Simulation summary

crystal  system  theory  remark  ground-state QTAIM charge of O [e]  final-state Bader charge of O, including the core-hole charge [e]
hydroxylated α-cristobalite SiO₂(101) (single silanols, 4.9 OH/nm²)  surface O atom (bonded to H and Si, and to Al of the adsorbate; 0.1 Å below the adsorbate-free surface's top heavy atom) beside reacted AlCl (turned into AlClHO (with OH from the slab, on O and Si)), adsorbate coverage of 0.61 per nm²  r2SCAN on r2SCAN+rVV10 geometries  other products may be lower  -1.52  -1.07